First-principles data

1. ZnBe4S5 (P21): r2SCAN ρ 2.82 g/cm3, E_compound − E_competing phases 16 meV per atom, cohesive energy per atom 4.29 eV atom⁻¹
2. Pt2HfIn (Fm-3m): PBEsol ρ 16.18 g/cm3, E_compound − E_competing phases 67 meV per atom, N(E_F) 0.50 per eV per atom
3. CsRbPdTeO5 (P2_1/m, monoclinic): r2SCAN ρ 5.82 g/cm3, cohesive energy per atom 3.74 eV atom⁻¹
4. copper dialuminide (Fddd, orthorhombic): r2SCAN ρ 4.50 g/cm3, E_compound − E_competing phases 62 meV per atom, cohesive energy per atom 3.84 eV atom⁻¹, N(E_F) 0.30 per eV per atom; vs measured: CuAl2 (C16, I4/mcm): density = 4.357 g/cm³
5. Zr3Ge (I-4, tetragonal): r2SCAN ρ 6.79 g/cm3, E_compound − E_competing phases 25 meV per atom, cohesive energy per atom 5.82 eV atom⁻¹, N(E_F) 1.07 per eV per atom
6. BaRuSi (P4/nmm, tetragonal): r2SCAN ρ 4.94 g/cm3, cohesive energy per atom 4.96 eV atom⁻¹, N(E_F) 0.493 per eV per atom
7. PtInSb (F-43m): r2SCAN ρ 10.55 g/cm3, cohesive energy per atom 4.00 eV atom⁻¹, N(E_F) 0.297 per eV per atom
8. 6H-rubidium magnesium chloride (P6_3/mmc, hexagonal): r2SCAN+rVV10 ρ 2.88 g/cm3, E_compound − E_competing phases -10 meV per atom, cohesive energy per atom 3.61 eV atom⁻¹; vs measured: density = 2.77 g/cm³ (6H, single crystal)
9. Au2Zr6N5 (R-3m, rhombohedral): r2SCAN ρ 9.28 g/cm3, E_compound − E_competing phases 82 meV per atom, cohesive energy per atom 6.56 eV atom⁻¹, N(E_F) 0.49 per eV per atom
10. PdAlTe2 (R-3m): r2SCAN+rVV10 ρ 6.30 g/cm3, E_compound − E_competing phases 141 meV per atom, cohesive energy per atom 3.69 eV atom⁻¹, N(E_F) 0.49 per eV per atom
11. Lu5GaTe4 (I4/m, tetragonal): r2SCAN ρ 8.94 g/cm3, E_compound − E_competing phases 10 meV per atom, cohesive energy per atom 4.59 eV atom⁻¹, N(E_F) 0.33 per eV per atom
12. Rb4NaVWO4F8 (Cm, monoclinic): r2SCAN+rVV10 ρ 4.40 g/cm3, E_compound − E_competing phases 43 meV per atom, cohesive energy per atom 4.82 eV atom⁻¹
13. Cu4Zn2InO8 (I4/mmm, tetragonal): r2SCAN ρ 5.31 g/cm3, E_compound − E_competing phases 122 meV per atom, cohesive energy per atom 3.95 eV atom⁻¹, N(E_F) 0.17 per eV per atom
14. CaPbMgTe3 (P3m1, trigonal): r2SCAN ρ 5.80 g/cm3, E_compound − E_competing phases 51 meV per atom, cohesive energy per atom 3.35 eV atom⁻¹
15. Ta4Ir5Ga (C2/m, monoclinic): r2SCAN ρ 18.75 g/cm3, cohesive energy per atom 7.63 eV atom⁻¹, N(E_F) 0.553 per eV per atom
16. Lu2GaSi2 (P4/mbm): r2SCAN ρ 8.37 g/cm3, E_compound − E_competing phases 25 meV per atom, cohesive energy per atom 4.84 eV atom⁻¹, N(E_F) 0.29 per eV per atom